r2SCAN run on yttrium niobium oxide (YNb3O9) in No. 26 finished: total magnetic moment per atom = 0.00 μ_B/atom
HSE06 run on Mg3BiSb in P21/m finished: total magnetic moment per atom = 0.00 μ_B/atom
r²SCAN+rVV10 run on niobium gallium carbide (Nb4GaC3) in No. 194 finished: total magnetic moment per atom = 0.00 μ_B/atom
r²SCAN+U run on Magnéli phase V6O11 finished: total magnetic moment per atom = 0.47 μ_B/atom
r²SCAN+rVV10 run on vanadium telluride (VTe4) in No. 124 finished: total magnetic moment per atom = 0.00 μ_B/atom
r2SCAN run on strontium magnesium chloride (SrMgCl4) in No. 13 finished: total magnetic moment per atom = 0.00 μ_B/atom
r²SCAN+U+rVV10 run on calcium magnesium chloride (Ca2MgCl6) in No. 12 finished: total magnetic moment per atom = 0.00 μ_B/atom
r2SCAN run on Nb2AuAl3 intermetallic in No. 194 finished: total magnetic moment per atom = 0.00 μ_B/atom
r²SCAN+rVV10 run on In3AsS3 in No. 8 finished: total magnetic moment per atom = 0.00 μ_B/atom
HSEsol run on potassium niobium oxide (KNb3O8) in No. 14 finished: total magnetic moment per atom = 0.00 μ_B/atom
r2SCAN run on Pd14GaSi in P4/mmm finished: total magnetic moment per atom = 0.00 μ_B/atom
r²SCAN+rVV10 run on Hg2Zn2TeS3 in No. 5 finished: total magnetic moment per atom = 0.00 μ_B/atom